First-principles data

| Formula | System | Theory | Remark | Result |
|---|---|---|---|---|
| uncovered (111) face of aluminum | O atom (bonded to 3 Al of the surface) of reacted NO (split into N (on Al) and O (on Al)), coverage 0.91 per nm² | RPBE ΔSCF on r2SCAN+rVV10 geometries | its lab check passed, but had no case like this; other products may be lower | core-level O 1s binding energy (from the Fermi level, calibrated to one measured line) 530.88 eV |
| 4H-SiC slab with a bare (11-20) face | O atom (bonded to H and C, and to Si of the surface) of intact adsorbed EtOH, coverage 0.93 per nm² | PBEsol ΔSCF on r2SCAN+rVV10 geometries | at best metastable, as a reacted form is lower | core-level O 1s binding energy (from the vacuum level of the adsorbate-free surface, calibrated to one measured line) 539.14 eV |
| clean (0001) surface of hexagonal La2O3 | O atom (in C5H7O2; bonded to C, and to 2 La of the surface) of reacted acetylacetone (enol) (split into C5H7O2 (on La) and H (on O)), coverage 0.83 per nm² | HSE06 ΔSCF on r2SCAN+rVV10 geometries | its lab check passed, but had no case like this; other products may be lower; a little less sure, as it converged slowly | core-level O 1s binding energy (from the vacuum level of the adsorbate-free surface, calibrated to one measured line) 536.12 eV |
| bare Co(0001) | O atom (bonded to 3 Co of the surface; one of 2 alike) of the adsorbed product of the step O2 → O* + O* (O2 dissociates at its O-O bond), coverage 1.19 per nm² | PBEsol ΔSCF on r2SCAN+rVV10 geometries | the product may have lower forms | core-level O 1s binding energy (from the Fermi level, calibrated to one measured line) 529.63 eV |
| Ir(111), with a quarter layer of O in fcc hollows (2×2) | surface O atom (bonded to 3 Ir, and to Al of the adsorbate; 0.1 Å above the adsorbate-free surface's top heavy atom) beside intact adsorbed Al(NMe2)3, coverage 0.98 per nm² | PBEsol ΔSCF on r2SCAN+rVV10 geometries | its lab check passed, but had no case like this | core-level O 1s binding energy (from the Fermi level, calibrated to one measured line) 531.02 eV |
| amorphous InGaZnO4 surface with OH at an areal density of 6.9 nm⁻² | surface O atom (bonded to H, Ga and In, and to Ga of the adsorbate; donating an H bond to O; 2.0 Å below the adsorbate-free surface's top heavy atom) beside the adsorbed product of the step O-H* + O-GaMe2* → (O)2GaMe* + CH4 (earlier: GaMe3 binds at O-H and loses Me as CH4), coverage 0.86 per nm² | r2SCAN ΔSCF on r2SCAN+rVV10 geometries | its lab check passed, but had no case like this; one small patch, and a learned potential made the glass; the surface is metastable, as it has a lower form; the product may have lower forms | core-level O 1s binding energy (from the vacuum level of the adsorbate-free surface, calibrated to one measured line) 536.16 eV; core-level O 1s binding-energy shift (relative to the substrate's own line) 1.61 eV; initial-state part of the O 1s shift (relative to the substrate's own line) 0.79 eV; final-state (screening) part of the O 1s shift (relative to the substrate's own line) 0.82 eV |
| hydroxyl-terminated α-Al2O3(0001) at a bridging OH coverage of 15.3 nm⁻² | surface O atom (bonded to H and 2 Al, and to Mg of the adsorbate; donating 2 H bonds to O; level with the adsorbate-free surface's top heavy atom; one of 3 alike) beside intact adsorbed MgCp2, coverage 0.73 per nm² | HSE06 ΔSCF on r2SCAN+rVV10 geometries | its lab check passed, but had no case like this; partly dissociated, with a bond stretched by over 18% | core-level O 1s binding energy (from the vacuum level of the adsorbate-free surface, calibrated to one measured line) 535.75 eV; core-level O 1s binding-energy shift (relative to the substrate's own line) 1.59 eV |
| amorphous HfO2 film with Ti3AlC(001) top and bottom electrodes | O atom (bonded to 4 Hf at 2.04 to 2.56 Å; 3.2 Å from the defect's centre; 4.5 Å into the amorphous HfO2 from the electrode's outer plane) at F on O's site (1.8 Å into the amorphous HfO2 from the electrode's outer plane) in a stack | LAK ΔSCF on r2SCAN geometries | atoms' shifts narrowly missed their lab check; one small model of the interface; the stack's own moments are left out; the oxide's binding energies are probably too high | core-level O 1s binding energy (from the Fermi level, calibrated to one measured line) 531.16 eV |
| TiO2(001) (anatase, hydroxylated, terminal OH at 4.7 nm⁻²) | surface O atom (bonded to H and 2 Ti; 1.3 Å below the adsorbate-free surface's top heavy atom) beside intact adsorbed Si(nPr)(OMe)3, coverage 0.78 per nm² | HSE06 ΔSCF on r2SCAN+rVV10 geometries | its lab check passed, but had no case like this; the real surface's full reconstruction is left out | core-level O 1s binding energy (from the vacuum level of the adsorbate-free surface, calibrated to one measured line) 537.16 eV; core-level O 1s binding-energy shift (relative to the substrate's own line) 1.40 eV |
| SiO2(101) (α-cristobalite, OSiMe3: 2.4 nm⁻², OH: 2.4 nm⁻²) | O atom (in a molecule with no bond to the surface; bonded to C and Si; one of 3 alike) of intact adsorbed (3-aminopropyl)triethoxysilane, coverage 0.61 per nm² | HSE06 ΔSCF on r2SCAN+rVV10 geometries | its lab check passed, but had no case like this; one of several forms of this termination | core-level O 1s binding energy (from the vacuum level of the adsorbate-free surface, calibrated to one measured line) 536.98 eV; core-level O 1s binding-energy shift (relative to the substrate's own line) -0.25 eV |
| hydroxylated bixbyite In2O3(111), with 3.4 bridging OH per nm² | surface O atom (bonded to 3 In, and to Hf of the adsorbate; 0.7 Å below the adsorbate-free surface's top heavy atom; one of 2 alike) beside reacted HfCl4 (split into Cl3Hf (on In and O) and Cl (on In)), coverage 0.56 per nm² | HSE06 ΔSCF on r2SCAN+rVV10 geometries | its lab check passed, but had no case like this; other products may be lower | core-level O 1s binding energy (from the vacuum level of the adsorbate-free surface, calibrated to one measured line) 534.26 eV; core-level O 1s binding-energy shift (relative to the substrate's own line) 0.43 eV |
| hydroxylated monoclinic ZrO2(001) surface (7.5 bridging OH/nm²) | surface O atom (bonded to 2 Zr, and to Hf of the adsorbate; 0.2 Å below the adsorbate-free surface's top heavy atom; O-Zr 2.14 to 2.17 Å, O-adsorbate Hf 2.00 Å) beside the adsorbed product of the step O-H* + O-Hf(C5H5)(NMe2)2* → (O)2Hf(C5H5)(NMe2)* + HNMe2 (earlier: HfCp(NMe2)3 binds at O-H and loses NMe2 as HNMe2), coverage 0.93 per nm² | HSE06 ΔSCF on r2SCAN+rVV10 geometries | its lab check passed, but had no case like this; the product may have lower forms | core-level O 1s binding energy (from the vacuum level of the adsorbate-free surface, calibrated to one measured line) 535.61 eV; core-level O 1s binding-energy shift (relative to the substrate's own line) 0.56 eV |
| TiN(001)/amorphous Al2O3/TiN(001) with an excess of 5.2 O atoms nm⁻² | O atom (bonded to 3 Al at 1.87 to 1.93 Å and 1 Ti at 2.20 Å; bonded to the added Al; 2.1 Å into the amorphous Al2O3 from the electrode's outer plane) at Al on N's site (2.1 Å into the amorphous Al2O3 from the electrode's outer plane) in a stack | PBEsol ΔSCF on r2SCAN geometries | atoms' shifts narrowly missed their lab check; one small model of the interface; the stack has a lower, rebuilt form; includes a wider rearrangement of the stack; atoms move off their sites; the oxide's binding energies are probably too high | core-level O 1s binding energy (from the Fermi level, calibrated to one measured line) 531.94 eV |
| bare CoSi2(111), ending in a Si-Co-Si trilayer | O atom (bonded to C; one of 7 alike) of intact adsorbed Co2(CO)8, coverage 0.91 per nm² | PBEsol ΔSCF on r2SCAN+rVV10 geometries | its lab check passed, but had no case like this; at best metastable, as a reacted form is lower; a charge-transfer final state, so the main line may lie higher | core-level O 1s binding energy (from the Fermi level, calibrated to one measured line) 533.17 eV |
| hydroxylated rutile SnO2(110) with 4.7 terminal and 4.7 bridging OH per nm² | surface O atom (bonded to 2 Sn, and to In of the adsorbate; 0.7 Å below the adsorbate-free surface's top heavy atom; one of 2 alike) beside the adsorbed product of the step O-H* + O-InMe2* → (O)2InMe* + CH4 (earlier: InMe3 binds at O-H and loses Me as CH4), coverage 0.78 per nm² | r2SCAN ΔSCF on r2SCAN+rVV10 geometries | its lab check passed, but had no case like this; the product may have lower forms | core-level O 1s binding energy (from the vacuum level of the adsorbate-free surface, calibrated to one measured line) 535.43 eV; core-level O 1s binding-energy shift (relative to the substrate's own line) -0.57 eV; initial-state part of the O 1s shift (relative to the substrate's own line) -0.57 eV; final-state (screening) part of the O 1s shift (relative to the substrate's own line) 0.00 eV |
| orthorhombic Hf0.5Zr0.5O2 thin film between (111)-oriented TiN electrodes | O atom (bonded to 2 Ti at 2.14 to 2.33 Å and 3 Zr at 2.22 to 2.37 Å; 2.4 Å from the defect's centre; 1.5 Å outside the electrode's outer plane that the polarization points towards) at a Ti vacancy (in the electrode's outer plane that the polarization points towards) in a stack | r2SCAN ΔSCF | atoms' shifts narrowly missed their lab check; one small model of the interface; atoms move off their sites; the stack's own moments are left out; the oxide's binding energies are probably too high | core-level O 1s binding energy (from the Fermi level, calibrated to one measured line) 531.33 eV |
| hydroxylated monoclinic HfO2(-111), with 2.3 terminal OH and 2.3 bridging OH per nm² | O atom (bonded to C, and to Hf of the surface) of intact adsorbed HCHO, coverage 0.76 per nm² | PBEsol ΔSCF on r2SCAN+rVV10 geometries | its lab check passed, but had no case like this; a bond of the surface opens | core-level O 1s binding energy (from the vacuum level of the adsorbate-free surface, calibrated to one measured line) 535.91 eV; core-level O 1s binding-energy shift (relative to the substrate's own line) 0.57 eV |
| bare Cu2O(111) surface | O atom (bonded to C, and to Cu of the surface) of intact adsorbed HCOOH, coverage 0.81 per nm² | r2SCAN ΔSCF on r2SCAN+rVV10 geometries | its lab check passed, but had no case like this; another termination may be more stable; the surface is metastable, as it has a lower form; partly dissociated, with a bond stretched by over 18%; includes a rearrangement of the slab | core-level O 1s binding energy (from the vacuum level of the adsorbate-free surface, calibrated to one measured line) 537.80 eV; core-level O 1s binding-energy shift (relative to the substrate's own line) 2.07 eV; initial-state part of the O 1s shift (relative to the substrate's own line) 0.25 eV; final-state (screening) part of the O 1s shift (relative to the substrate's own line) 1.82 eV |
| bare Ta(110) | O atom (in C5O5W; bonded to C; one of 2 alike) of reacted W(CO)6 (split into C5O5W (on Ta) and CO (on Ta)), coverage 0.81 per nm² | PBEsol ΔSCF on r2SCAN+rVV10 geometries | its lab check passed, but had no case like this; other products may be lower; a charge-transfer final state, so the main line may lie higher | core-level O 1s binding energy (from the Fermi level, calibrated to one measured line) 532.25 eV |
| uncovered (0001) face of ruthenium | O atom (bonded to C and Si, and to Ru of the surface; one of 2 alike) of intact adsorbed (3-aminopropyl)triethoxysilane, coverage 0.63 per nm² | r2SCAN ΔSCF on r2SCAN+rVV10 geometries | its lab check passed, but had no case like this | core-level O 1s binding energy (from the Fermi level, calibrated to one measured line) 532.88 eV |
| hydroxylated wurtzite ZnO(10-10) bearing terminal OH, bridging OH and H2O at 3.0, 3.0 and 3.0 per nm² respectively | surface O atom (bonded to 2 H; accepting an H bond from O, donating an H bond to O, donating an H bond to S; 0.7 Å above the adsorbate-free surface's top heavy atom) beside reacted EtSH (split into C2H5S (on Zn) and H2O (with OH from the slab, with no bond to the surface)), coverage 0.75 per nm² | HSE06 ΔSCF on r2SCAN+rVV10 geometries | its lab check passed, but had no case like this; other products may be lower | core-level O 1s binding energy (from the vacuum level of the adsorbate-free surface, calibrated to one measured line) 536.89 eV; core-level O 1s binding-energy shift (relative to the substrate's own line) 1.94 eV |
| bare bixbyite Y2O3(111) | O atom (in C5HF6O2; bonded to C, and to Y of the surface) of reacted hexafluoroacetylacetone (enol) (split into C5HF6O2 (on Y) and H (on O)), coverage 0.52 per nm² | PBEsol ΔSCF on r2SCAN+rVV10 geometries | its lab check passed, but had no case like this; other products may be lower; less sure, as electrons probably drifted into a level that the hole pulls down | core-level O 1s binding energy (from the vacuum level of the adsorbate-free surface, calibrated to one measured line) 537.31 eV; core-level O 1s binding-energy shift (relative to the substrate's own line) 3.27 eV |
| bare Mo(110) | O atom (bonded to C and Hf, and to Mo of the surface; one of 3 alike) of intact adsorbed Hf(OiPr)4, coverage 0.65 per nm² | RPBE ΔSCF on r2SCAN+rVV10 geometries | its lab check passed, but had no case like this | core-level O 1s binding energy (from the Fermi level, calibrated to one measured line) 531.33 eV |
| OH/H2O-terminated AlN(0001) (3:1, one adsorbate on each top Al atom) | surface O atom (bonded to 2 H and Al; donating an H bond to Br, donating an H bond to O; level with the adsorbate-free surface's top heavy atom) beside reacted HBr (split into Br (with no bond to the surface) and H (on O)), coverage 1.00 per nm² | r2SCAN ΔSCF on r2SCAN+rVV10 geometries | its lab check passed, but had no case like this; the slab has an unscreened polarization field; the surface is metastable, as it has a lower form; the slab's own field lowers the top's lines by roughly 0.55 eV against the substrate's; other products may be lower | core-level O 1s binding energy (from the vacuum level of the adsorbate-free surface, calibrated to one measured line) 537.60 eV |
| uncovered (111) face of copper | O atom (in OH; bonded to H, and to 3 Cu of the surface) of reacted HNO3 (split into NO2 (on Cu) and OH (on Cu)), coverage 1.14 per nm² | PBEsol ΔSCF on r2SCAN+rVV10 geometries | other products may be lower | core-level O 1s binding energy (from the Fermi level, calibrated to one measured line) 531.16 eV |
| bare Ti(0001) | O atom (bonded to 3 Ti of the surface) of reacted acetylacetone (enol) (split into C5H7O (on Ti), O (on Ti) and H (on Ti)), coverage 0.84 per nm² | PBEsol ΔSCF on r2SCAN+rVV10 geometries | its lab check passed, but had no case like this; other products may be lower | core-level O 1s binding energy (from the Fermi level, calibrated to one measured line) 530.42 eV |
| W(001)/orthorhombic Hf0.5Zr0.5O2/W(001) stack with 6.0 extra O atoms per nm² | O atom (bonded to 2 Zr at 2.06 to 2.49 Å and 2 Hf at 2.16 to 2.23 Å; 2.3 Å from the defect's centre; 4.3 Å into the orthorhombic Hf0.5Zr0.5O2 from the electrode's outer plane that the polarization points towards) at an O vacancy (2.1 Å into the orthorhombic Hf0.5Zr0.5O2 from the electrode's outer plane that the polarization points towards) in a stack | PBEsol ΔSCF on r2SCAN geometries | atoms' shifts narrowly missed their lab check; one small model of the interface; the stack has a lower, rebuilt form; the oxide's binding energies are probably too high | core-level O 1s binding energy (from the Fermi level, calibrated to one measured line) 531.29 eV |
| hydroxylated β-Ga2O3(010) at a terminal OH coverage of 5.8 nm⁻² and a bridging OH coverage of 5.8 nm⁻² | surface O atom (bonded to H and Ga, and to Ga of the adsorbate; 0.3 Å below the adsorbate-free surface's top heavy atom) beside the adsorbed product of the step O-GaMe2* + N2O → O-GaMe(OMe)* + N2 (earlier: GaMe3 binds at O-H and loses Me as CH4), coverage 0.73 per nm² | PBEsol ΔSCF on r2SCAN+rVV10 geometries | its lab check passed, but had no case like this; the product may have lower forms | core-level O 1s binding energy (from the vacuum level of the adsorbate-free surface, calibrated to one measured line) 537.78 eV; core-level O 1s binding-energy shift (relative to the substrate's own line) 2.01 eV |
| OH/H-terminated Ge(100)-(2×1) (one of each per dimer, all OH on the same side of the dimer row) | surface O atom (bonded to H and Ge, and to Zr of the adsorbate; 0.1 Å above the adsorbate-free surface's top heavy atom) beside the adsorbed product of the step O-H* + ZrCl4 → O-ZrCl3* + HCl, coverage 0.78 per nm² | HSE06 ΔSCF on r2SCAN+rVV10 geometries | its lab check passed, but had no case like this; the product may have lower forms | core-level O 1s binding energy (from the vacuum level of the adsorbate-free surface, calibrated to one measured line) 536.97 eV |
| amorphous Ta2O5 surface with OH at an areal density of 4.7 nm⁻² | surface O atom (bonded to Ta, and to Al of the adsorbate; 1.2 Å below the adsorbate-free surface's top heavy atom) beside the adsorbed product of the step O-H* + AlEt3 → O-AlEt2* + C2H6, coverage 0.79 per nm² | PBEsol ΔSCF on r2SCAN+rVV10 geometries | its lab check passed, but had no case like this; one small patch, and a learned potential made the glass; the surface is metastable, as it has a lower form; the product may have lower forms | core-level O 1s binding energy (from the vacuum level of the adsorbate-free surface, calibrated to one measured line) 534.72 eV; core-level O 1s binding-energy shift (relative to the substrate's own line) -0.62 eV |
| MgO(111) (hydroxylated, bridging OH: 13.1 nm⁻²) | surface O atom (bonded to 2 H and 3 Mg; donating an H bond to Br, donating 2 H bonds to O; 0.2 Å above the adsorbate-free surface's top heavy atom) beside reacted HBr (split into Br (with no bond to the surface) and H (on O)), coverage 1.09 per nm² | PBEsol ΔSCF on r2SCAN+rVV10 geometries | its lab check passed, but had no case like this; other products may be lower | core-level O 1s binding energy (from the vacuum level of the adsorbate-free surface, calibrated to one measured line) 536.03 eV; core-level O 1s binding-energy shift (relative to the substrate's own line) 3.66 eV |